Computed values

crystal  method  energy of formation [eV per atom]  experiment
NaCl-type PuSb  r2SCAN  -1.04  formation enthalpy -150 kJ/mol (298 K)